ordered Cd0.5Zn0.5Se in Pmc21
functional: PET-OMat-S+D3(BJ) (machine-learned potential)
cell volume per atom: 25.5 A^3/atom

AlN in F-43m, (110) surface, 10.9 Å film
functional: GGA-PBE
specific surface energy: 2.22 J m-2

Ga3PAs2 (010) in Imm2, 6.0 Å film
functional: GGA-PBE
EA: 4.72 eV

ordered AlP0.25As0.75 in R3m, substitutional O impurity at the P site, 1 in 4
functional: r²SCAN0
calculated max. energy gap near EF: 0.439 eV
calculated electronic gap between occupied and empty levels: 0.000 eV

Al2AsP in P3m1, (11-20) surface, 7.8 Å film
functional: GGA-PBE
calculated energy gap: 1.79 eV

ferroelectric lithium tantalate in R3c, substitutional Hg impurity at the Li site, 1 in 14
functional: PW91
total magnetic moment per cell: 0.999 μ_B
highest spin magnetic moment among all atomic sites: 0.399 μ_B

ZrTiGe2Si2 in F222
functional: PET-OMat-S (machine-learned potential)
bulk modulus B0: 116 GPa

Cs2MnTe2 in C2/c, Ag substituting for Mn, 1 in 6
functional: r²SCAN0
calculated max. energy gap near EF: 2.500 eV
calculated electronic gap between occupied and empty levels: 1.160 eV
total magnetic moment per cell: 4 μ_B
highest spin magnetic moment among all atomic sites: 4.503 μ_B

ordered Sn0.25Si0.75 in R-3m, neutral missing Si atom (next to 1 Si and 3 Sn), 32-atom cell, Si-rich
functional: r2SCAN meta-GGA
formation enthalpy: 1.56 eV

Ag-Pb compound AgPb, slab cut parallel to the (110) plane, about 13 Å thick
functional: r2SCAN meta-GGA
electronic DOS in a window of about ±0.2 eV centered on the Fermi energy: 0.372 states/eV per atom

PbSnI6 in R3, sheet, 2 layers
functional: PBE+D3
ionization potential (IP): 6.06 eV

Ni-Al-In compound Ni6Al5In4 in R3
functional: GGA-PBE
cell volume per atom: 15.8 A^3/atom